Calculated properties

compound & space group & case & theory & remark & result & measured \\
\hline
Ti5Mo3N4 & Pmm2 & neutral Ti self-interstitial (Ti_i), 24-atom cell, from the pure elements & r²SCAN+SOC & doubtful: it includes the strain energy of another functional's geometry & E_form 4.56 eV & - \\
Sr4IrPd & C2/c & - & r²SCAN+SOC & doubtful: it includes the strain energy of another functional's geometry & heat of formation -0.27 eV per atom & - \\
CaCu2Zn9 & P6/mmm & substitutional Al impurity at the Zn site (Al_Zn) (8-fold site), 1 in 27 & r2SCAN meta-GGA & - & unit-cell edge length a 8.246 Å; c-axis lattice parameter 3.151 Å; average distance from the dopant site to its 8 nearest neighbors 2.708 Å; ΔV/V (per-atom volumes) 0.448 % & - \\
chalcopyrite silver indium disulfide & I-42d & substitutional Au impurity at the In site (Au_In), 1 in 8 & r²SCAN+D3(BJ) & - & computed largest energy gap near the Fermi level 0.600 eV; computed energy gap between occupied and unoccupied states 0.000 eV & undoped AgInS2 (chalcopyrite, I-42d): band gap = 1.9 eV (298 K, low-temperature form) \\
Hf3Zr2Mn (100) surface & Cmmm & 9.7 Å film & rev-vdW-DF2 & - & vacuum work function 4.07 eV & - \\
ordered Mg0.5Cd0.5Se0.5Te0.5 & Cc & neutral interstitial Xe atom (Xe_i), 32-atom cell, from the pure elements & PET-OMat-S (machine-learned potential) & - & E_form 3.20 eV & - \\
Si2CGe & Pmc21 & substitutional Pb impurity at the Si site (Pb_Si) (site 1 of 4), 1 in 16 & WC & doubtful: the cell, or its vacuum, may be too small for this result & electronic density of states near the Fermi level (within about 0.4 eV) 0.126 states/eV per atom & - \\
Ge7Si3C4 & Cm & neutral Ge-on-Si antisite (next to 3 Ge and 1 Si), 42-atom cell, from the pure elements & r²SCAN+D3(BJ) & - & E_form 0.22 eV & - \\
Cd5STe4 & I-4m2 & neutral Cd vacancy (site 2 of 3), 30-atom cell & HSE06 hybrid DFT & doubtful: the run may have ended in a false, metastable or unconverged electronic or spin state & computed largest energy gap near the Fermi level 1.407 eV; computed energy gap between occupied and unoccupied states 0.000 eV & - \\
Y2PoTe & P4/mmm & - & optPBE-vdW & - & computed energy gap 0.00 eV & - \\
CeRhPb & P-62m & (10-10) surface, 13.1 Å film & GGA-PBEsol & - & E_surf 1.22 J m-2 & - \\
MgZnSe2 & Cm & neutral Se vacancy (site 2 of 8), 32-atom cell, from the pure elements & BEEF-vdW & doubtful: it includes the strain energy of another functional's geometry & E_form 3.35 eV & - \\
KReCl4F2 & I4/mmm & - & TM & doubtful: it includes the strain energy of another functional's geometry & ΔH_mix relative to KReF6 (Fm-3m) and KReCl6 (Fm-3m) -18.77 meV per atom & - \\
NiAgZn4 & C2/m & - & HSE06 hybrid DFT & doubtful: it includes the strain energy of another functional's geometry & heat of formation -0.10 eV per atom & - \\
Ag6Cu (11-20) surface & R-3 & 11.2 Å film & r²SCAN+rVV10 & - & computed energy gap 0.00 eV & - \\
Sr6InAl & I4/mmm & (100) surface, 5.7 Å film & r2SCAN meta-GGA & - & E_surf 0.44 J m-2 & - \\
Sc3As2S & - & (010) surface slab, about 8 Å thick, with Al for the outermost Sc & HSE06 hybrid DFT & - & vacuum work function 4.64 eV & - \\
L12 Pt3Sn & Pm-3m & Au substituting for Sn, 1 in 8 & r2SCAN meta-GGA & - & electronic density of states near the Fermi level (within about 0.4 eV) 0.484 states/eV per atom & - \\
SnHg3Se4 & I-42m & - & PET-OMAD-S (machine-learned potential) & - & average volume per atom 30.7 Å³/atom & - \\
Hf4PdGa & P4/mcc & Ni substituting for Pd, 1 in 4 & MACE-MPA-0 (machine-learned potential) & - & substitution energy 0.37 eV & - \\
Ca2ZnNBi & P21/m & - & GGA-PBEsol & - & electronic density of states near the Fermi level (within about 0.4 eV) 0.171 states/eV per atom; Hill shear modulus 29.34 GPa; Young's modulus E in the Hill approximation 73.85 GPa; ν (Hill average) 0.259; aggregate compressional wave velocity VP 4.029 km s⁻¹; polycrystalline transverse sound velocity 2.299 km s⁻¹ & - \\
SrInBi2 & P4/mmm & neutral In self-interstitial (In_i), 32-atom cell, from the pure elements & r2SCAN meta-GGA & - & E_form 0.43 eV & - \\
Fe6BSi2 & P31m & neutral Si-on-Fe antisite defect (Si_Fe) (14-fold site), 27-atom cell & HSE06 hybrid DFT & - & electronic density of states near the Fermi level (within about 0.4 eV) 0.250 states/eV per atom; spin polarization near the Fermi level -24.03 %; net spin magnetisation per cell 37.78 μ_B; largest single-site spin moment (m_max) 2.807 μ_B & - \\
Na3GaI4 & I4/mmm & - & BEEF-vdW & - & directionally averaged hole effective mass (harmonic mean) 0.390 m0 & - \\
La3Zn2Ga & Cmmm & - & HSE06 hybrid DFT & - & electronic density of states near the Fermi level (within about 0.2 eV) 0.868 states/eV per atom & - \\
Au8In & C2/m & (100) surface, 12.9 Å film & PET-MAD-S 1.6 (machine-learned potential) & - & E_surf 0.98 J m-2 & - \\
MgAgBi & P4/nmm & - & r2SCAN meta-GGA & - & electronic density of states near the Fermi level (within about 0.4 eV) 0.184 states/eV per atom & - \\
Au5Ag & Amm2 & neutral interstitial B atom (B_i), 36-atom cell, Ag-rich & PET-OMat-S (machine-learned potential) & - & E_form 1.30 eV & - \\
AgCuAl (100) surface & I4mm & 7.8 Å film & r²SCAN+D3(BJ) & doubtful: it includes the strain energy of another functional's geometry & E_surf 1.80 J m-2 & - \\
ordered FrCl0.25Br0.75 & Pm-3m & substitutional S impurity at the Br site (S_Br), 1 in 12 & r²SCAN+D3(BJ)-ATM & - & net spin magnetisation per cell 1 μ_B; largest single-site spin moment (m_max) 0.891 μ_B & - \\
Co4Fe4Pd3PtNi4 & C2/m & - & GGA-PBEsol & - & total magnetic moment per atom 1.39 Bohr magnetons per atom & - \\
YPdZn4 & F-43m & Zr substituting for Y, 1 in 4 & r2SCAN meta-GGA & - & electronic density of states near the Fermi level (within about 0.4 eV) 0.503 states/eV per atom & - \\